Task: estimate the r2SCAN result for the 193Ir Mössbauer resonance in IrPd2Te2 (space group Ibam, no. 72).
Answer: δ(Ir) relative to metallic Ir -1.15 mm/s

Q: What does r2SCAN+rVV10 give for BiPb6Sb2I3 (space group C2/m, no. 12)?
A: The d_NN(Pb–Sb) is 3.12 Å, the d_NN(Pb–Bi) is 3.18 Å and the d_NN(Pb–I) is 3.44 Å.

Task: estimate the r2SCAN result for CuNi2Co (space group Pmmm, no. 47).
Answer: mean Co Bader volume 10.5 Å3, mean Ni Bader volume 11.0 Å3 and mean Cu Bader volume 10.8 Å3

Task: estimate the r2SCAN+rVV10 result for GaGeS (space group R-3m, no. 166).
Answer: ab-plane effective electron mass 0.18 mₑ and electron mass parallel to the c-axis 0.17 mₑ

Task: estimate the r2SCAN result for AlMgYS4 (space group Imma, no. 74).
Answer: mean Bader charge on yttrium atoms 2.03 e, mean Bader charge on magnesium atoms 1.71 e, mean Bader charge on aluminum atoms 2.35 e and mean Bader charge on sulfur atoms -1.52 e

Task: estimate the HSE06 result for Rb3TeS2 (space group P-62m).
Answer: calculated minimum direct band gap 1.78 eV, calculated E_g (with SOC) 1.03 eV and calculated SOC-corrected minimum direct gap 1.79 eV

Q: What does r2SCAN give for Ti10Sb6P (space group P-31m, no. 162)?
A: The resistivity–mean free path product along the worst axis is 31.9 ×10⁻¹⁶ Ω m².

Q: What does r2SCAN give for Sr3LaIr8 (space group R3m)?
A: The plasma energy ħω_p is 3.22 eV, the Fermi-surface rms average of v_F is 3.31 ×10⁵ m/s, the ρ·λ is 18.3 ×10⁻¹⁶ Ω m², the smallest principal plasma frequency is 3.02 eV, the maximum plasma energy ħω_p is 3.31 eV and the ρλ product along the best axis is 17.7 ×10⁻¹⁶ Ω m².